Simulation summary

## LaPtO3 [Pbcm]
r²SCAN results
mean on site force constant (La): 133 N/m
mean on site force constant (Pt): 452 N/m
mean on site force constant (O): 178 N/m

## NaGaH4 [Cmcm]
r²SCAN results
mean on site force constant (Na): 25 N/m
mean on site force constant (Ga): 282 N/m
mean on site force constant (H): 85 N/m

## orthorhombic PdP₂O₆ [Pmna, no. 53]
r²SCAN results
mean on site force constant (Pd): 352 N/m
mean on site force constant (P): 992 N/m
mean on site force constant (O): 401 N/m

## orthorhombic FeAl₆ [Cmcm, no. 63]
r²SCAN results
mean on site force constant (Fe): 192 N/m
mean on site force constant (Al): 123 N/m

## orthorhombic MgSi₂B₁₂ [Pnma, no. 62]
r²SCAN results
mean on site force constant (Mg): 121 N/m
mean on site force constant (Si): 322 N/m
mean on site force constant (B): 330 N/m

## beta-InSe
r2SCAN+rVV10 results
mean on site force constant (In): 127 N/m
mean on site force constant (Se): 113 N/m

## tetragonal SrNb₅O₈ [P4/m, no. 83]
r²SCAN results
mean on site force constant (Sr): 41 N/m
mean on site force constant (Nb): 342 N/m
mean on site force constant (O): 191 N/m

## rhombohedral Ni₂PtSi₄ [R3̄m, no. 166]
r²SCAN results
mean on site force constant (Ni): 219 N/m
mean on site force constant (Pt): 153 N/m
mean on site force constant (Si): 156 N/m